| Compound | Symmetry | Method | Remark | Result |
|---|---|---|---|---|
| GeAs<sub>2</sub> (germanium diarsenide) | No. 62 | HSE06+D3 | relaxed again to a volume 9% smaller than its try's | highest zone-centre vibrational wavenumber from HSE06, excluding the LO shift 321 cm^-1; fraction of the total IR intensity in the strongest line (HSE06) 44 %; HSE06 integrated intensity of the strongest infrared band 113 km/mol per formula unit; volume-normalised total infrared band strength at the HSE06 level 3.93 km/mol per Å³; ν (strongest IR line, HSE06) 262 cm^-1 |
| Ba<sub>3</sub>LaLu<sub>2</sub>O<sub>9</sub>Sc | No. 107 | r²SCAN | - | shear modulus 55 GPa; Young's modulus 141 GPa |